β-ZrF₄(100) with one ZrF₄ adunit, added Zr atom (originally bonded to 6 F) carrying 3 Br (the surface has 3 F fewer), 1.54 nm² slab cell by r2SCAN+rVV10 (remark: a state may be metastable) → Bader charge of the Zr atom 2.52 e, total Bader charge of the ligands -1.62 e, outward displacement of the Zr atom 0.23 Å, length of the Zr atom's shortest bond to the surface 2.06 Å, number of the Zr atom's remaining bonds to the surface 3